DFT results

PW6B95-D3(BJ)//ωB97X-D3(BJ) gives the reactant complex of the gas-phase ligand exchange MoO2Br2 + Ga(CH3)3 → MoO2(CH3)Br + Ga(CH3)2Br (singlet) (remark: not checked against measurements) a H − H(separated reactants) at 298 K of -27.4 kJ/mol.
r2SCAN+rVV10//rev-vdW-DF2 gives the reaction Ru(dmbd)(CO)3(g) + 2 CH3CH2OH(g) → Ru(s) + 2 CH3CHO(g) + 2 CH3CCH(g) + 3 HCHO(g) (dmbd: 2,3-dimethylbutadiene) (remark: this method missed its lab check, putting depositions too far uphill) an electronic reaction energy ΔEr of 7.86 eV, a free energy of reaction, ΔGr, at 200 °C and a partial pressure of 1 bar for each gas of 4.17 eV, a free energy of reaction, ΔGr, at 300 °C and a partial pressure of 1 bar for each gas of 3.52 eV and a free energy of reaction, ΔGr, at 400 °C and a partial pressure of 1 bar for each gas of 2.87 eV.
ωB97M-V/SMD//B3LYP-D4 gives Ge–O bond cleavage in Ge(OGeH₃)₂(OH)-OGeH₃ (a cluster model of GeO₂) by F⁻ in aqueous solution (3 further explicit waters, etchant at 1 mol/L, associative path) (remark: this method missed its lab check) an activation free energy at 25 °C (largest rise from the reactants or any earlier minimum) of 72.4 kJ/mol, a log10(k_Eyring/s⁻¹) per bond at 25 °C with 1 mol/L etchant of 0.1 and a common logarithm of the per-bond second-order rate constant k2 in L mol⁻¹ s⁻¹ (Eyring theory, 25 °C, infinite dilution) of 0.1.
PBEsol ΔSCF on r2SCAN+rVV10 geometries predicts that an F atom (bonded to As of the surface) of reacted XeF2 (split into Xe (with no bond to the surface), F (on Ga) and F (on As)) on pristine In₀.₅Ga₀.₅As(110) (coverage 0.69 per nm²) (remark: not checked against measurements; the alloy is an ordered stand-in; other products may be lower) has a F 1s binding energy minus that of F bonded to Xe in gaseous XeF₂ of -2.27 eV.
harmonic transition-state theory on r2SCAN+rVV10//rev-vdW-DF2 gives the reaction MoO2(acac)2* → MoO2(acac)* + acac* on Mo(110) precovered with 11.4 Si per nm² (1.75 nm² cell, acac: acetylacetonate) (remark: the same calculation in rev-vdW-DF2 missed its lab check on clean surfaces' barriers; the barrier may be too high, as the path starts above the reactants' lowest state; DFT didn't follow the whole path; may be too fast, as any rise to the separated fragments isn't counted) a log10(k1/s⁻¹), forward step, T = 200 °C of 2.0, a log10(k1/s⁻¹), forward step, T = 300 °C of 3.7, a log10(k1/s⁻¹), forward step, T = 400 °C of 5.0 and a log₁₀ of the surface reaction probability per collision from the gas phase at 300 °C of 0.0.
r²SCAN gives In replacing Ti at the peak of the γ-surface path for a 1/3[1̄21̄0] displacement on (101̄0) in titanium (Ti) (P6₃/mmc, hexagonal) (remark: this method probably overstates the magnetism) a magnetic moment of In at the site nearest the fault plane of 0.02 μ_B and a μ(In) far from the fault of 0.00 μ_B.
LAK on r2SCAN geometries predicts that an In atom (bonded to 6 O at 2.05 to 2.54 Å) in amorphous InGaO_x (In/Ga = 2/1) (defect-free, quenched sample 3) (remark: such values missed their lab check, which had only other elements; a learned potential made the glass) has a ¹¹⁵In C_Q of -231 MHz.
HSE06-D3(BJ)//r2SCAN+rVV10 predicts that the reaction O-H* + HfCl4 → O-HfCl3* + HCl (first ligand exchange) on chlorinated α-Al₂O₃(0001) with surface densities of 5.1 nm⁻² terminal Cl and 5.1 nm⁻² bridging OH (1.37 nm² cell) (remark: not checked against measurements) has a binding energy of the reactant to the surface (negative if bound) of -0.49 eV, a reaction energy from separated reactants to separated products of 1.14 eV, a reaction energy from separated reactants to separated products at the most favorable site found of 0.68 eV and a ΔE_rxn from separated reactants to products still adsorbed on the surface of 1.37 eV.